At the DFT-r2SCAN level, interfacial C in the Rh(111)/N-TiN(111) coincidence interface (N-terminated TiN) (one solute atom per 1.00 nm², matched at 16:13 surface cells, rotated by 13.9°, TiN strained by -0.4% and -0.4%) (remark: not checked against measurements; an idealized interface, with no sites tried inside the TiN; the host has moments that may be an artifact) shows a free-surface segregation energy from an interstitial site in bulk Rh (negative if bound), solute on the TiN fracture surface of -0.20 eV. At the DFT-r2SCAN level, C solute atom at the [001] symmetric tilt Σ5 (210) grain boundary in face-centred cubic Rh (one solute atom per 0.81 nm²) (remark: not checked against measurements; the host has moments that may be an artifact) shows an E(solute at its most stable site on either fracture surface) − E(solute on an interstitial site in bulk Rh) of -1.32 eV.